cristobalite SiO2 (space group P4_12_12), H_i× defect, 24-atom cell by LDA → M_tot per cell 1 μB, largest local magnetic moment (spin contribution) 0.762 μB
In3P2As (space group P3m1), V_As× defect, 24-atom cell by revPBE+D3 (remark: doubtful: the moment doesn't fit the electron count, so bands are partly filled on this k-mesh) → M_tot per cell 0.556 μB, largest local magnetic moment (spin contribution) 0.036 μB
WVS2Se2 (space group P3m1), neutral Se-on-S antisite (next to 3 V), 24-atom cell by HSEsol → M_tot per cell 3.987 μB, largest local magnetic moment (spin contribution) 1.057 μB
K2MoO4 (space group Fd-3m), substitutional vanadium impurity at the Mo site, 12.5% V by PBE → M_tot per cell 1 μB, largest local magnetic moment (spin contribution) 0.283 μB
MgIn2S4 (space group I4_1/amd), Na_Mg defect, 1 in 4 by r²SCAN → M_tot per cell 1 μB, largest local magnetic moment (spin contribution) 0.119 μB
InAlN2 (space group P3m1), Cd substituting for Al (site 2 of 2), 1 in 8 by BLYP+D3 (remark: doubtful) → M_tot per cell 0.000 μB, largest local magnetic moment (spin contribution) 0.000 μB
HfSSe, V_Se× defect in a sheet, 36-atom cell by HSE06 (remark: doubtful) → M_tot per cell 0.000 μB
HfS2, V_Hf× defect in a sheet, 36-atom cell by PBEsol (remark: doubtful: the moment doesn't fit the electron count, so bands are partly filled on this k-mesh) → M_tot per cell 2.982 μB, largest local magnetic moment (spin contribution) 0.234 μB
Mo2S2SeTe (space group P3m1), P substituting for Te, 1 in 4 by PBE (remark: doubtful) → M_tot per cell 0.000 μB, largest local magnetic moment (spin contribution) 0.000 μB
La3AgGeS7 (space group P6_3), V_La× defect, 24-atom cell by revPBE+D3(BJ) (remark: doubtful: the moment doesn't fit the electron count, so bands are partly filled on this k-mesh) → M_tot per cell 0.881 μB, largest local magnetic moment (spin contribution) 0.258 μB
Li6O2ClBr (space group P4/mmm), Mn_Li defect (site 2 of 3), 1 in 18 by r²SCAN → M_tot per cell 4 μB
HfZrO4 (space group Pc), F_O defect (site 4 of 4), 12.5% F by PBE (remark: doubtful: the run may have ended in a false, metastable or unconverged electronic or spin state) → M_tot per cell 0.000 μB, largest local magnetic moment (spin contribution) 0.000 μB